Calculated properties

With HSE06 hybrid DFT, we obtain for a Co_Zn center in Zn4SeS3 (P-43m) (alloy with ordered site occupancies) a r_min(Co–S), charge state q = 0 of 2.33 Å, a Co off-site displacement, q = 0 of 0.01 Å, a r_min(Co–S), charge state q = -1 of 2.29 Å and a Co off-site displacement, q = -1 of 0.18 Å.